DFT results

crystal	space group	theory	result
Mn3Co2RuAs3	Amm2	r²SCAN	modulus of rigidity 57.0 GPa; Young's modulus E 149 GPa; negative ratio of transverse to axial strain 0.31; theoretical density 8.19 g cm⁻³; B 131 GPa; universal elastic anisotropy (AU) 0.19
ordered Ba0.5Ca0.5MgSi	P-3m1, trigonal	r²SCAN	real part of the dielectric function at 633 nm 11; imaginary part of the dielectric constant at a wavelength of 633 nm 19